Simulation summary

According to RPBE//r2SCAN+rVV10, the reaction Ge-H* + SiH3(NiPr2) → Ge-NiPr2* + SiH4 (ligand's swap with surface hydrogen) on Ge(100)-(2×1), with one H on each dimer atom (1.28 nm² cell) (remark: not checked against measurements) has an activation barrier (from the adsorbed state) of 2.38 eV, a transition-state energy (relative to the separated reactants) of 2.82 eV, a reverse barrier (from the adsorbed products) of 1.40 eV and an overall barrier (largest rise from any state to a later one, desorption included) of 2.82 eV. According to r2SCAN+rVV10, a short-circuited TiN(111)/Hf$_{0.5}$Zr$_{0.5}$O$_{2}$(001)/TiN(111) capacitor with a polar Pca2_1 film and Ti-terminated electrodes (8 cation planes thick, ordered alloy, rock-salt TiN strained to fit the film, single domain, polarization counted from cubic fluorite, with Si in place of all the outermost cations at its top interface, polarized toward the top interface) (remark: not checked against measurements; an interface reacted) has an out-of-plane electric field in the film (negative if it opposes the polarization) of -2.6 MV/cm. At the HSE06-D3(BJ) level, the band of the antisymmetric Si-O stretch of O bonded to two Si (one mode per cell) at the reacting site before the step O-SiMe3* + SiCl4 → O-SiCl3* + SiMe3Cl (earlier: SiMe3(NMe2) binds at O-H and loses NMe2 as HNMe2) on (101)-oriented alpha-cristobalite SiO$_{2}$ with 4.9 Q3 Si-OH surface sites per nm² (1.6 nm² cell) shows a mean length of the stretching bonds of 1.620 Å. At the HSE06 level, La on Mo's site in free-standing monolayer 2H-MoSe2 (remark: such sites, shapes and spins missed their lab check) shows a distance from the La atom to its nearest neighbour, Se (charge +1) of 2.83 Å, a Bader charge of the La atom (charge +1) of 1.60 e, a distance from the La atom to its nearest neighbour, Se (charge 0) of 2.85 Å, a Bader charge of the La atom (charge 0) of 1.58 e, a distance from the La atom to its nearest neighbour, Se (charge -1) of 2.83 Å and a Bader charge of the La atom (charge -1) of 1.56 e. At the ωB97M-V/SMD//B3LYP-D4 level, the H$_{3}$PO$_{4}$-promoted aqueous-phase hydrolysis of the Si-N linkage in the Si(OH)$_{3}$-N(CH$_{3}$)SiH$_{3}$ cluster representing SiCN (3 further explicit waters, etchant at 1 mol/L, associative path) (remark: this method missed its lab check; the change with temperature is unreliable; another of the molecules may react from a side branch more easily; ωB97M-V's Si-N barriers are far below those from measured etch rates) shows a Gibbs energy barrier at 80 °C (largest rise from the reactants or any minimum reached first) of 43.4 kJ/mol, a log10 of the Eyring rate per bond in s⁻¹ (80 °C, 1 mol/L of etchant) of 6.5, a Gibbs energy barrier at 160 °C (largest rise from the reactants or any minimum reached first) of 60.6 kJ/mol and a log10 of the Eyring rate per bond in s⁻¹ (160 °C, 1 mol/L of etchant) of 5.7. At the r2SCAN+rVV10 level, a vacuum-separated Hf$_{0.5}$Zr$_{0.5}$O$_{2}$ ($\bar{1}$11) slab containing 6 cation layers and constructed from the monoclinic structure (space group P21/c) (Hf and Zr in alternate planes, bare, doped with 1 Ta for Hf and 1 N for O per 44 Å² cell, dopants in the outermost cation layer) (remark: not checked against measurements) shows a solution energy (taking up monoclinic TaON and giving off monoclinic HfO2) of 0.065 eV per Ta and a change on doping in the vacuum-level step (face near the dopants minus far face) of -0.26 eV. According to G0W0@ωB97X-D3(BJ)//ωB97X-D3(BJ), gaseous CrOF (name: fluorooxochromium) (remark: not checked against measurements) has a binding energy of occupied level 1 (counted from the highest, with levels of like energy grouped) of 9.5 eV, a binding energy of occupied level 2 (counted from the highest, with levels of like energy grouped) of 11.6 eV, a binding energy of occupied level 3 (counted from the highest, with levels of like energy grouped) of 12.8 eV, a binding energy of occupied level 4 (counted from the highest, with levels of like energy grouped) of 13.1 eV, a binding energy of occupied level 5 (counted from the highest, with levels of like energy grouped) of 13.1 eV and a binding energy of occupied level 6 (counted from the highest, with levels of like energy grouped) of 13.3 eV. According to LAK on r2SCAN geometries, a Ga atom (with a share of the trapped electrons; neighbours O at 1.86, 1.88 and 1.91 Å; nearest metal Ga at 2.38 Å; 1.92 Å from the defect) at an O vacancy holding one H (charge -1; as H on metal; the missing O was bonded to 3 Ga; nearest metals Ga at 1.4 Å, Ga at 1.9 Å, Ga at 2.0 Å, Ga at 3.2 Å and Ga at 3.5 Å) in non-crystalline In-Ga oxide of metal composition In:Ga = 1:5 (remark: such values missed their lab check; a learned potential made the glass; metals trap two of the electrons, and in HSE06 such forms are almost never as stable as charge +1) has a quadrupole coupling C_Q of ⁷¹Ga of -30.9 MHz and a field-gradient asymmetry η of 0.48.